First-principles data

the magnesium molybdenum oxide Mg₃MoO₆ (space group R3, no. 146) was studied in G0W0 with the Bethe-Salpeter equation (from r2SCAN), where its G0W0-BSE energy of the first direct exciton equals 3.32 eV and its calculated exciton binding energy Eb accounted for in the optical band gap equals 1.36 eV.